Simulation summary

## Au (Fm-3m), at 16 GPa
PBEsol results
DOS near EF (about ±0.2 eV): 0.271 states/eV per atom
mean Fermi speed: 13.71 10⁵ m/s
directionally averaged bare plasma frequency: 9.270 eV
⟨ρλ⟩ (orientational average): 7.971 10⁻¹⁶ Ω m²
expt.: Au (Fm-3m) at ambient pressure: plasma energy 8.6 eV (Drude fit to optical data)

## Hf3VAlSi3 (Pm), ε = +3.6% along [010], all other strain components zero
PBEsol results
DOS near EF (about ±0.2 eV): 0.358 states/eV per atom
strain energy Es: 15.58 meV per atom
σ (uniaxial, tension positive): 8.302 GPa